Calculated properties

CuSbF$_5$ (space group C2/c) | r2SCAN+rVV10 | E$_{form}$ -2.2 eV/atom
Pt$_3$MnLa$_2$As$_4$ (space group P$\bar{4}$m2) | r²SCAN | E$_{form}$ -1.0 eV/atom
RhLa$_3$C$_4$ (space group C2/m) | r²SCAN | E$_{form}$ -0.4 eV/atom
Os$_3$Ba$_2$KO$_{12}$ (space group R$\bar{3}$m) | r²SCAN | E$_{form}$ -1.7 eV/atom